Compound & Symmetry & System & Functional & Remark & Result \\
\hline
InScN$_2$ & P-6m2, no. 187 & - & DFT-HSE06 & - & mass density 5.582 g/cm^3; avg. NN distance r$_{NN}$ 2.152 Å \\
L10 PdHg & - & - & rSCAN & - & average DOS within approximately ±0.2 eV of the Fermi level 0.262 states/eV per atom; average band velocity magnitude at E$_F$ 10.21 10⁵ m/s \\
Cs$_2$InH$_5$ & P4/mmm, no. 123 & - & DFT-PBEsol & - & m$_h$* (harmonic average over directions) 0.672 m0 \\
Zr$_3$TaMo$_8$ & R3m, no. 160 & - & DFT-r2SCAN & - & mass density 9.440 g/cm^3; avg. NN distance r$_{NN}$ 2.809 Å; length of lattice vector a 5.335 Å; unit-cell edge length c 26.17 Å; mean bond length between the Mo site and its 6 nearest neighbours 2.669 Å \\
Sr$_2$RuAlO$_6$ & Fm-3m, no. 225 & - & BEEF-vdW & not the ground state; doubtful: the gap is so narrow that the bands may be crossed or inverted & computed energy gap 0.0 eV \\
SrAs$_2$Se$_3$S & P1, no. 1 & ordered, space group P1, 54% unlike pairs & DFT-PBEsol & - & mean atomic volume 27 Å3/atom \\
PbHg4S5 & I4/mmm & - & PET-OMat-S (machine-learned potential) & - & mean atomic volume 23 Å3/atom \\
TiFeNiGa & F-43m & - & PET-OMat-S (machine-learned potential) & not the ground state & formation enthalpy -0.4 eV per atom \\
FeB & Cmcm & +1.5% uniaxial strain along [010] & PBEsol+DMFT & - & largest lasting magnetic moment of any d shell in the paramagnetic regime 0.835 Bohr magnetons; largest unscreened (instantaneous) d-shell local moment 1.854 Bohr magnetons; effective mass enhancement 2.429 \\
MoNi$_9$Sb$_2$ & P4/mmm, no. 123 & - & DFT (LDA) & doubtful: it includes the strain energy of another functional's geometry & formation enthalpy -0.1 eV per atom \\
Fe$_4$IrPdGe$_2$ & P-4m2, no. 115 & - & DFT-PBEsol & - & average DOS within approximately ±0.2 eV of the Fermi level 0.622 states/eV per atom; spin polarization near E$_F$ -46.00 %; highest spin magnetic moment among all atomic sites 2.705 Bohr magnetons \\
Ta$_4$Os & I4/m, no. 87 & - & PET-OMat-S (machine-learned potential) & - & mean atomic volume 17 Å3/atom \\
Zr$_2$V$_2$C$_3$N & R-3m, no. 166 & - & DFT-HSE06 & doubtful: it includes the strain energy of another functional's geometry & formation enthalpy -0.8 eV per atom \\
TlLi$_2$BiCl$_6$ & R-3, no. 148 & - & DFT-r2SCAN & - & average electron effective mass 0.85 m0 \\
Co$_6$AgAl$_2$ & Fmmm, no. 69 & - & PET-OMat-S (machine-learned potential) & - & mean atomic volume 12 Å3/atom \\
Hf5Se3S & Cm & on the lattice of Ti5Se3S & optPBE-vdW & - & average DOS within approximately ±0.2 eV of the Fermi level 0.477 states/eV per atom \\